Compound  Space group  Case  Method  Remark  Specific surface energy [J/m²]
Ga4AlAs5  Cm  (11-20) surface, 6.0 Å film  SevenNet-0+D3(BJ) (machine-learned potential)  -  0.81
wurtzite InSb  P6_3mc  (11-20) facet, t_film = 7.0 Å  r²SCAN  -  0.41
hexagonal CsCdBr3  -  (10-10) facet, t_film = 13.7 Å  TPSS  doubtful: it includes the strain energy of another functional's geometry  0.05
LiSbTe2  P-3m1  (11-20) surface, 4.3 Å film  GGA-PBE  -  0.23
Cd2As3I  C2/c  (0 0 1) facet, t_film = 11.7 Å  MACE-MPA-0 (machine-learned potential)  -  0.41
LiNiOS  P3m1  (11-20) facet, t_film = 4.5 Å  r2SCAN+rVV10  -  1.02
Sr2TiSnO6  I4/m  (1 0 0) facet, t_film = 11.2 Å  PET-OMat-S+D3(BJ) (machine-learned potential)  -  1.28
PdSeS  Pca2_1  (0 1 0) facet, t_film = 5.9 Å  rev-vdW-DF2  doubtful: it includes the strain energy of another functional's geometry  0.56
LaNi2Ge2  I4/mmm  (1 0 0) facet, t_film = 6.2 Å  r²SCAN  doubtful: it includes the strain energy of another functional's geometry  1.40
PbSi9  R3m  (11-20) facet, t_film = 5.9 Å  MACE-MPA-0 (machine-learned potential)  -  1.00
CuO  P4_2/mmc  (1 0 1) facet, t_film = 12.6 Å  GGA-PBEsol  -  0.74
Ge3SSeTe  Cm  (0 1 0) facet, t_film = 10.0 Å  GGA-PBE  -  0.21
Ga2AlB2P5  R3m  (11-20) surface, 7.2 Å film  PBE+D3(BJ)  doubtful: it includes the strain energy of another functional's geometry  0.89
InGaS2Te  Imm2  (0 1 0) facet, t_film = 15.0 Å  GGA-PBEsol  -  0.40
InTe  Fm-3m  (110) surface, 4.4 Å film  LDA  doubtful: it includes the strain energy of another functional's geometry  0.42
TaAl12  Im-3  (001) surface, 7.7 Å film  r²SCAN  doubtful: it includes the strain energy of another functional's geometry  1.10